Si: silicon with 2 Sb added and 1 Si removed, in charge state +1, structure 360ca5 by our DFT code (PBEsol) -> energy relative to the starting structure 0.05 eV
SrPa₂Ir₃ (space group No. 63) by r²SCAN -> atomic volume 23 A^3/atom
ZrTcSi (space group No. 189) by PBEsol -> E_form -0.9 eV atom⁻¹
BaHgO2 (space group R-3m), K on Ba's site by r2SCAN, against HSE06's band edges -> dopant acceptor ionisation energy from the valence-band edge 0.89 eV, deepest defect level measured from the nearest band edge 0.89 eV
In2Ga2Sn5S16 (space group P-3m1) by HSE06+D3 -> atomic volume 22 A^3/atom
YbPtZn (space group No. 62), (101)-oriented surface by r²SCAN -> surface energy 1.2 J/m2
Th₃Ga₄ (space group No. 71), (010)-oriented surface by PBE -> surface energy 1.0 J/m2
CsYS₂ (space group No. 166) by the study of doping limits (r2SCAN, against HSE06's band edges) -> p-type dopability limit above the valence band edge -0.07 eV, n-type pinning energy below the CBM -0.67 eV
KHgBi (space group No. 194) by r2SCAN+rVV10 -> atomic volume 36 A^3/atom
GaAs: GaAs with 1 Te added and 3 As removed, in charge state −1, structure af545b by our DFT code (PBEsol) -> energy relative to the starting structure -1.11 eV
LaGe (space group No. 63), no spin by r2SCAN+rVV10 -> atomic volume 27 A^3/atom
MgCl2 (space group I-42d) by r²SCAN -> theoretical Eg 6.0 eV; vs expt.: MgCl2 (R-3m): band gap = 9.2 eV
CaNi2 (space group P63/mmc) by r²SCAN -> atomic volume 15 A^3/atom
La₂NSe (space group No. 166) by r²SCAN -> magnetic moment per atom 0.0 μ_B/atom
La₂TeBr₂ (space group No. 166) by vdW-DF3-opt2 -> theoretical density 5.57 g/cm^3, formation energy with respect to competing phases 31 meV per atom, DOS(EF) 0.51 per eV per atom
Li₂RaBaH₆ (space group No. 123) by r²SCAN -> theoretical density 4.76 g/cm^3, formation energy with respect to competing phases 2 meV per atom, cohesion energy 2.66 eV atom⁻¹
CuGaSe₂:Be ([Be] = 10^19.23 cm⁻³, growth temperature 490 °C, anion share 1, Cu share 1) by VASP (PBEsol with hybrid band edges) (remark: in holes, at the solubility limit) -> log₁₀ of the upper limit on doping in cm⁻³ 16.93
NdNiGe (space group P4/nmm) by r²SCAN (remark: 4f moments left out) -> magnetic moment per atom 0.0 μ_B/atom
RbMgBO₃ (space group No. 198) by r²SCAN -> magnetic moment per atom 0.0 μ_B/atom
Ba₃Cu₂Au₂ (space group No. 71) by PBE -> atomic volume 32 A^3/atom
LaTcSi (space group No. 129) by r²SCAN -> atomic volume 22 A^3/atom
YBS₃ (space group No. 33) by r2SCAN+rVV10 -> magnetic moment per atom 0.0 μ_B/atom
LaNiGa₂ (space group No. 63) by r²SCAN -> formation energy with respect to competing phases 27 meV per atom, DOS(EF) 0.49 per eV per atom
IrTe₂ (space group No. 12) by r²SCAN -> E_form -0.3 eV atom⁻¹